First-principles data

* BaHf0.75Ti0.25O3/LaSc0.25In0.75O3 on LaSc0.25In0.75O3(001): a dielectric-dependent hybrid + spin-orbit coupling band offset VBM(BaHf0.75Ti0.25O3) − VBM(LaSc0.25In0.75O3) -0.148 eV, theoretical energy gap of BaHf0.75Ti0.25O3 4.447 eV, theoretical energy gap of LaSc0.25In0.75O3 5.433 eV
* Pmmn RuB2(001) on P21/c ZrO2(110): r2SCAN+rVV10 with HSE06 band edges (remark: this method failed a lab check: a barrier's change between two metals on one substrate) n-type Schottky barrier height 1.89 eV, p-type Schottky barrier height 3.32 eV
* Pnna GeAsSe(001) contacted by P4/mbm Hf3Ge2(100): r2SCAN+rVV10 with HSE06 band edges (remark: this method failed a lab check: a barrier's change between two metals on one substrate) n-type Schottky barrier height 1.13 eV, p-type Schottky barrier height 1.14 eV
* Zn0.3125Cd0.6875Se/Cd0.125Mg0.875Se on InP(110): HSE06 + spin-orbit coupling band offset CBM(Cd0.125Mg0.875Se) − CBM(Zn0.3125Cd0.6875Se) 0.862 eV, band offset VBM(Zn0.3125Cd0.6875Se) − VBM(Cd0.125Mg0.875Se) 0.729 eV, theoretical energy gap of Zn0.3125Cd0.6875Se 1.565 eV, theoretical energy gap of Cd0.125Mg0.875Se 3.155 eV
* TaPd2 on H-terminated diamond(110): r2SCAN γ_int 0.89 J/m^2
* S in place of Si at the interface of NiSi(212) on Si(001), 1.69×10¹⁴ per cm²: HSE06 (remark: the contact is strongly strained; a lone dopant may differ; an idealized interface; the same calculation in r2SCAN failed its lab check) energy with respect to the main interfacial site when replacing Si in the silicon interior 1.20 eV, energy at the substitutional site in the third Si atomic layer relative to the main interface site 0.32 eV, energy of the substitutional solute in the first atomic layer on the Si side, relative to the primary interface site 0.00 eV, E(Si site, bulk NiSi) − E(main interface site) 1.26 eV
* HfH2 on α-Ga2O3(0001): r2SCAN γ_int -4.09 J/m^2
* R-3m MgAl2Se4(0001) on I222 Ag2BaSnS4(010): r2SCAN+rVV10 with HSE06 band edges band offset VBM(MgAl2Se4) − VBM(Ag2BaSnS4) -0.25 eV, band offset CBM(MgAl2Se4) − CBM(Ag2BaSnS4) 0.39 eV
* P6_3mc CdSe(10-10) on C2/c SrGeO3(10-1): r2SCAN+rVV10 work of separation 0.51 J/m^2, shortest interatomic distance across the interface 2.19 angstrom, dipole potential step across the interface 0.24 eV
* a-Sr0.8Ga0.2O1.1/4H-SiC interface: r2SCAN with hybrid band edges (remark: a learned potential made the glass; this method failed a lab check: barrier for electrons) band offset CBM(Sr0.8Ga0.2O1.1) − CBM(4H-SiC) -0.239 eV
* Ga3Mo electrode on a-HfSiO4: r2SCAN with HSE06 band edges (remark: a learned potential made the glass; doubtful) p-type Schottky barrier height 4.647 eV
* Fm-3m HoAs(100) on Im-3m Fe(100): r2SCAN+rVV10 work of separation 2.30 J/m^2, shortest interatomic distance across the interface 2.63 angstrom, Φ(HoAs) − Φ(Fe) 0.20 eV
* Fm-3m VH2(111) on P6_3mc AlN(10-10): r2SCAN+rVV10 (remark: this method failed a lab check: work of separation) work of separation 2.25 J/m^2
* Im-3m Mo(110) on Pnma CaZrO3(100): r2SCAN+rVV10 shortest interatomic distance across the interface 2.16 angstrom, dipole potential step across the interface 1.58 eV
* Pca2_1 ZrO2(100) contacted by Pm-3n Mo3Ga(100): r2SCAN+rVV10 with HSE06 band edges (remark: this method failed a lab check: a barrier's change between two metals on one substrate) n-type Schottky barrier height 1.60 eV, p-type Schottky barrier height 3.90 eV
* I-42d MgSiAs2(100) on C2/m MnPS3(001): r2SCAN+rVV10 work of separation 0.31 J/m^2, shortest interatomic distance across the interface 2.85 angstrom, dipole potential step across the interface 0.44 eV
* I-42m V3S(110) on P6_3/mmc Ru(0001): r2SCAN+rVV10 work of separation 4.10 J/m^2, shortest interatomic distance across the interface 2.43 angstrom, Φ(V3S) − Φ(Ru) -1.64 eV
* C2/m Ni3Sn4(001) on F-43m GaAs(100): r2SCAN+rVV10 (remark: this method failed a lab check: work of separation) work of separation 1.67 J/m^2
* film of Tl(0001) on N-terminated Ta2N(−12−11) (ε-Fe2N type): r2SCAN+rVV10 work of separation 1.42 J/m^2, adhesion energy Wad (capped at twice the metal's surface energy) 0.94 J/m^2, contact angle 0 °, interfacial separation 1.81 angstrom
* c-BN(110)/Pt2Si interface: r2SCAN with HSE06 band edges (remark: this method failed its lab check) n-type Schottky barrier height 3.17 eV, p-type Schottky barrier height 2.61 eV
* film of Al(111) on La2SiO5(−101) (X1 oxyorthosilicate type): r2SCAN+rVV10 with HSE06 band edges n-type Schottky barrier height 2.04 eV
* P-3m1 Ag2F(01-11) on P-1 Te3SeO8(001): r2SCAN+rVV10 (remark: this method failed a lab check: work of separation) work of separation 0.46 J/m^2
* Cmcm Sr2Ta2O7(010) on Pnnm OsP2(101): r2SCAN+rVV10 work of separation 0.71 J/m^2, shortest interatomic distance across the interface 1.78 angstrom, dipole potential step across the interface -1.60 eV
* α-Ga2O3(0001)/MgGa2 interface: r2SCAN γ_int -0.82 J/m^2